Calculations on Pb2HgNpO6 (space group R3) with r2SCAN shifted to the HSE06 gap yield a refractive index at long wavelengths of 2.40, an electronic permittivity of 5.77, a refractive index at 589 nm of 2.52, a birefringence at long wavelengths of 0.045, a birefringence at 589 nm of 0.046 and a Abbe number of 15.
Calculations on SnHgRa2 (space group No. 225) with r2SCAN shifted to the HSE06 gap yield a refractive index at long wavelengths of 5.58, an electronic permittivity of 31.1, a refractive index at 589 nm of 2.48, an onset of direct absorption at 1 per μm of 0.80 eV, a computed onset above band gap of 0.47 eV and an onset of direct absorption at 10 per μm of 0.82 eV.
With r2SCAN+rVV10 shifted to the HSE06 gap, we obtain for Cs5RuO4F2 (space group Amm2) a refractive index at long wavelengths of 1.74, an electronic permittivity of 3.02, a refractive index at 589 nm of 1.79, a birefringence at long wavelengths of 0.009, a birefringence at 589 nm of 0.023 and an onset of direct absorption at 1 per μm of 2.74 eV.
With r2SCAN+rVV10 shifted to the HSE06 gap, we obtain for C8H5N5 (space group No. 2) a refractive index at long wavelengths of 1.75, an electronic permittivity of 3.05, a refractive index at 589 nm of 1.79, a birefringence at long wavelengths of 0.364, a birefringence at 589 nm of 0.401 and a Abbe number of 22.
Calculations on HgK2Br2Cl2 (space group No. 55) with r2SCAN+rVV10 shifted to the HSE06 gap yield a refractive index at long wavelengths of 1.82, an electronic permittivity of 3.31, a refractive index at 589 nm of 1.88, a birefringence at long wavelengths of 0.024, a birefringence at 589 nm of 0.032 and a Abbe number of 19.
Calculations on SrKPSe4 (space group No. 11) with r2SCAN+rVV10 shifted to the HSE06 gap yield a refractive index at long wavelengths of 2.21, an electronic permittivity of 4.90, a refractive index at 589 nm of 2.34, a birefringence at long wavelengths of 0.060, a birefringence at 589 nm of 0.087 and an onset of direct absorption at 1 per μm of 2.85 eV.
Calculations on InBa2AsTe5 (space group No. 36) with r2SCAN+rVV10 shifted to the HSE06 gap yield a refractive index at long wavelengths of 3.20, an electronic permittivity of 10.3, a refractive index at 589 nm of 4.46, a birefringence at long wavelengths of 0.560, a birefringence at 589 nm of 1.855 and an onset of direct absorption at 1 per μm of 1.68 eV.
Calculations on PuSm2Ca3N6 (space group No. 12) with r2SCAN shifted to the HSE06 gap yield a refractive index at long wavelengths of 2.76, an electronic permittivity of 7.60, a refractive index at 589 nm of 2.93, a birefringence at long wavelengths of 0.255, a birefringence at 589 nm of 0.340 and an onset of direct absorption at 1 per μm of 1.63 eV.
With r2SCAN+rVV10 shifted to the HSE06 gap, we obtain for ErBa3Sb3 (space group No. 15) a refractive index at long wavelengths of 3.27, an electronic permittivity of 10.7, a refractive index at 589 nm of 3.77, a birefringence at long wavelengths of 0.305, a birefringence at 589 nm of 0.257 and an onset of direct absorption at 1 per μm of 0.96 eV.
Calculations on U2AcRb3Te6 (space group No. 12) with r2SCAN+rVV10 shifted to the HSE06 gap yield a refractive index at long wavelengths of 2.44, an electronic permittivity of 5.96, a refractive index at 589 nm of 2.28, a birefringence at long wavelengths of 0.234, a birefringence at 589 nm of 0.039 and an onset of direct absorption at 1 per μm of 1.32 eV.
With r2SCAN+rVV10 shifted to the HSE06 gap, we obtain for Tl2TiBr5Cl (space group I4mm) a refractive index at long wavelengths of 2.28, an electronic permittivity of 5.19, a refractive index at 589 nm of 2.48, a birefringence at long wavelengths of 0.004, a birefringence at 589 nm of 0.008 and an onset of direct absorption at 1 per μm of 2.59 eV.
Calculations on LaSrAsS (space group No. 160) with r2SCAN+rVV10 shifted to the HSE06 gap yield a refractive index at long wavelengths of 2.76, an electronic permittivity of 7.63, a refractive index at 589 nm of 3.21, a birefringence at long wavelengths of 0.114, a birefringence at 589 nm of 0.067 and an onset of direct absorption at 1 per μm of 1.59 eV.
Calculations on rhabdophane-type samarium orthophosphate (space group No. 181) with r2SCAN shifted to the HSE06 gap yield a refractive index at long wavelengths of 1.65, an electronic permittivity of 2.72, a refractive index at 589 nm of 1.67, a birefringence at long wavelengths of 0.057, a birefringence at 589 nm of 0.060 and a Abbe number of 64.
With r2SCAN shifted to the HSE06 gap with spin–orbit coupling, we obtain for W2MoTe4Se2 (space group P3m1) a refractive index at long wavelengths of 3.72, an electronic permittivity of 13.8, a refractive index at 589 nm of 4.24, a birefringence at long wavelengths of 0.828, a birefringence at 589 nm of 0.986 and an onset of direct absorption at 1 per μm of 1.21 eV.
Calculations on CdAg2SiSe2S2 (space group No. 42) with r2SCAN shifted to the HSE06 gap yield a refractive index at long wavelengths of 2.48, an electronic permittivity of 6.16, a refractive index at 589 nm of 2.70, a birefringence at long wavelengths of 0.087, a birefringence at 589 nm of 0.156 and an onset of direct absorption at 1 per μm of 1.85 eV.
Calculations on CeSCl (space group No. 14) with r2SCAN+rVV10 shifted to the HSE06 gap yield a refractive index at long wavelengths of 2.01, an electronic permittivity of 4.05, a refractive index at 589 nm of 2.06, a birefringence at long wavelengths of 0.097, a birefringence at 589 nm of 0.113 and a Abbe number of 25.
Calculations on MoMnSr2O6 (space group No. 87) with r2SCAN+U shifted to the HSE06 gap yield a refractive index at long wavelengths of 2.48, an electronic permittivity of 6.16, a refractive index at 589 nm of 2.13, a birefringence at long wavelengths of 0.435, a birefringence at 589 nm of 0.897 and an onset of direct absorption at 1 per μm of 1.51 eV.
With r2SCAN shifted to the HSE06 gap, we obtain for ZrBa2GeO6 (space group No. 225) a refractive index at long wavelengths of 2.03, an electronic permittivity of 4.13, a refractive index at 589 nm of 2.07, a Abbe number of 42, an onset of direct absorption at 1 per μm of 5.92 eV and a computed onset above band gap of 0.32 eV.
Calculations on ZnAg2F8 (space group No. 14) with r2SCAN shifted to the HSE06 gap yield a refractive index at long wavelengths of 1.85, an electronic permittivity of 3.43, a refractive index at 589 nm of 1.95, a birefringence at long wavelengths of 0.457, a birefringence at 589 nm of 0.551 and a Abbe number of 10.
Calculations on Y2SrGeN4 (space group No. 63) with r2SCAN shifted to the HSE06 gap yield a refractive index at long wavelengths of 2.42, an electronic permittivity of 5.87, a refractive index at 589 nm of 2.57, a birefringence at long wavelengths of 0.081, a birefringence at 589 nm of 0.115 and an onset of direct absorption at 1 per μm of 2.60 eV.
With r2SCAN shifted to the HSE06 gap, we obtain for NaTlW2O8 (space group P2/c) a refractive index at long wavelengths of 2.16, an electronic permittivity of 4.65, a refractive index at 589 nm of 2.23, a birefringence at long wavelengths of 0.101, a birefringence at 589 nm of 0.115 and a Abbe number of 21.
Calculations on PtLiKCl6 (space group No. 149) with r2SCAN+rVV10 shifted to the HSE06 gap yield a refractive index at long wavelengths of 1.87, an electronic permittivity of 3.51, a refractive index at 589 nm of 1.94, a birefringence at long wavelengths of 0.035, a birefringence at 589 nm of 0.049 and a Abbe number of 15.
Calculations on Sr2PdPtO6 (space group R-3) with r2SCAN shifted to the HSE06 gap yield a refractive index at long wavelengths of 3.66, an electronic permittivity of 13.4, a refractive index at 589 nm of 4.31, a birefringence at long wavelengths of 0.171, a birefringence at 589 nm of 0.218 and an onset of direct absorption at 1 per μm of 1.30 eV.
Calculations on Pd2NiF9 (space group No. 150) with r2SCAN+U shifted to the HSE06 gap yield a refractive index at long wavelengths of 2.98, an electronic permittivity of 8.90, a birefringence at long wavelengths of 1.169, a birefringence at 589 nm of 1.427, an onset of direct absorption at 1 per μm of 0.72 eV and a computed onset above band gap of 0.00 eV.